{"compound": "Al1 N1 Ti2", "space_group": "P6_3/mmc", "system": "lithium diffusing interstitially", "method": "DFT (r2SCAN)", "remark": "a structure wasn't relaxed in its final electronic state", "m_Li at the TS [μ_B]": 0, "defect relaxation volume in the saddle-point configuration [Å³]": 10.3, "minimum Li-Al distance at the transition state [angstrom]": 2.11, "minimum Li-Ti distance at the transition state [angstrom]": 2.51}